{"compound": "rhombohedral InBP2", "space_group": "#160", "system": "neutral B vacancy (VB), supercell of 28 atoms", "method": "DFT (LDA)", "remark": "doubtful: the average over energy may be far from the value at the Fermi level itself, and can even change the other way", "density of states within about 0.4 eV of the Fermi level [states/eV per atom]": 0.128}
{"compound": "LuCuNI", "space_group": "P3m1", "system": "(11-20) surface, 7.4 Å film", "method": "PET-OMAD-S (machine-learned potential)", "surface energy [J/m²]": 0.7}
{"compound": "Heusler LiAg2In", "space_group": "Fm-3m", "system": "neutral In vacancy, 32-atom cell, from the pure elements", "method": "PW91", "formation energy [eV]": 1.4}
{"compound": "IrNiSi2", "space_group": "Pmc21", "system": "(010) surface, 17.9 Å film", "method": "DFT-PBE", "work function [eV]": 4.7}
{"compound": "rhombohedral K2AlBZrO6", "space_group": "#160", "method": "DFT-PBE", "volume [Å³ per atom]": 15}
{"compound": "monoclinic GeSi4C", "space_group": "#8", "system": "(010) slab, 3.6 Å thick", "method": "DFT (LDA)", "remark": "doubtful: it includes the strain energy of another functional's geometry", "surface energy [J/m²]": 1.2}
{"compound": "GeSc2Se2Te2", "space_group": "Imm2", "system": "(100) surface, 8.6 Å film", "method": "DFT-r2SCAN", "ionization potential [eV]": 4.7}
{"compound": "ZnPtAs2", "space_group": "R3m", "system": "(11-20) surface, 4.1 Å film", "method": "DFT-PBE", "ionization potential [eV]": 4.9}
{"compound": "monoclinic GaInAl2TeSe3", "space_group": "#8", "system": "freestanding sheet, layer count 4", "method": "r²SCAN+D3(BJ)-ATM", "remark": "doubtful", "ionization potential [eV]": 5.9}
{"compound": "rhombohedral Mo3W", "space_group": "#166", "system": "(0001) slab, 5.4 Å thick", "method": "rSCAN", "density of states within about 0.2 eV of the Fermi level [states/eV per atom]": 1.069}
{"compound": "GeC", "space_group": "Imm2", "method": "DFT-r2SCAN", "lattice constant a [Å]": 2.730, "lattice constant b [Å]": 3.155, "lattice constant c [Å]": 20.24}
{"compound": "GeSb2Se2Te2", "space_group": "Cm", "system": "sheet, 1 layer", "method": "rVV10", "mean distance to the nearest neighbour [Å]": 2.853, "height between the outermost atoms [Å]": 11.38, "lattice constant a [Å]": 4.179, "lattice constant b [Å]": 7.215}
{"compound": "clinopyroxene MgGeO3", "space_group": "C2/c", "system": "(001) surface, 7.7 Å film", "method": "DFT-PBE", "ionization potential [eV]": 6.4}
{"compound": "2H-silicon carbide", "system": "neutral Si vacancy (VSi), C-rich limit, 36-atom supercell", "method": "DFT (LDA)", "remark": "doubtful: it includes the strain energy of another functional's geometry", "formation energy [eV]": 7.6}
{"compound": "triclinic Ga4InAlP3As3", "space_group": "#1", "method": "DFT-PBEsol", "formation energy [eV per atom]": -0.3}
{"compound": "rhombohedral SnPbSeTe", "space_group": "#160", "system": "(11-20) slab, 6.6 Å thick", "method": "DFT-PBEsol", "surface energy [J/m²]": 0.4}
{"compound": "trigonal NbTaC", "space_group": "#156", "method": "PET-MAD-S 1.6 (machine-learned potential)", "bulk modulus [GPa]": 234}
{"compound": "SnBiSbTe4", "space_group": "R3m", "system": "sheet, 1 layer", "method": "rev-vdW-DF2", "cleavage energy [J/m²]": 0.3}
{"compound": "tetragonal MnSn2 (manganese distannide)", "space_group": "#140", "system": "(101) slab, 6.2 Å thick", "method": "DFT-PBE", "net magnetic moment [μB per atom]": 0.9}
{"compound": "triclinic Sb4Te5Se", "space_group": "#1", "method": "DFT-PBEsol", "lattice constant a [Å]": 4.228, "lattice constant b [Å]": 7.324, "lattice constant c [Å]": 10.20}
{"compound": "CdCuO2", "space_group": "P3m1", "system": "Fe substituting for Cu (site 2 of 2), 25% Fe", "method": "DFT-PBEsol", "remark": "doubtful", "spin polarisation near the Fermi level [%]": -24.50, "net spin moment of the cell [μB]": 5.776}
{"compound": "Mg3Pt2Al", "space_group": "Fd-3m", "system": "neutral Mg vacancy, 24-atom cell, from the pure elements", "method": "PET-OMat-S (machine-learned potential)", "formation energy [eV]": 1.8}
{"compound": "InGa2PSb2", "space_group": "P3m1", "method": "DFT-PBE", "theoretical band gap [eV]": 0.0}
{"compound": "triclinic Al6Ga4InScN12", "space_group": "#1", "method": "DFT-r2SCAN", "mean electron effective mass [electron masses]": 0.27}
{"compound": "rhombohedral Sn2InAgLi4", "space_group": "#166", "system": "Hg incorporated on the Ag sublattice (HgAg), substituted fraction x = 1/4", "method": "DFT-PBEsol", "density of states within about 0.4 eV of the Fermi level [states/eV per atom]": 0.278}
{"compound": "β-gallium(II) selenide", "space_group": "#194", "system": "Cd incorporated on the Ga sublattice (CdGa), substituted fraction x = 1/16", "method": "optB88-vdW", "remark": "doubtful: it includes the strain energy of another functional's geometry", "substitution energy [eV]": 0.9}
{"compound": "monoclinic ZrSe3 (zirconium triselenide)", "space_group": "#11", "system": "freestanding sheet, layer count 2", "method": "PBE+D3(BJ)", "mean distance to the nearest neighbour [Å]": 2.566, "height between the outermost atoms [Å]": 15.49, "mean spacing of the layers [Å]": 9.263}
{"compound": "trigonal Hf2S2SeTe", "space_group": "#156", "system": "Bi incorporated on the Te sublattice (BiTe), substituted fraction x = 1/4", "method": "optB88-vdW", "remark": "doubtful", "density of states within about 0.4 eV of the Fermi level [states/eV per atom]": 0.249}
{"compound": "WSe2", "system": "Br substituting for Se in a sheet, 1 in 24", "method": "DFT-PBEsol", "theoretical widest gap near the Fermi level [eV]": 1.420, "theoretical gap between filled and empty levels [eV]": 0.000}
{"compound": "hexagonal WNbS2Te2", "space_group": "#187", "system": "Re incorporated on the W sublattice (ReW), substituted fraction x = 1/4", "method": "DFT (LDA)", "remark": "doubtful: it includes the strain energy of another functional's geometry", "substitution energy [eV]": 1.7}
{"compound": "monoclinic MnCdO2", "space_group": "#12", "system": "neutral Cd-on-Mn antisite defect (CdMn), supercell of 32 atoms", "method": "DFT-PBE", "net spin moment of the cell [μB]": 4.979, "largest spin moment on one atom [μB]": 4.342}
{"compound": "LiPbOI", "space_group": "C2/m", "system": "neutral I interstitial, 24-atom cell", "method": "DFT-PBE", "largest shift of a host atom [Å]": 1.422}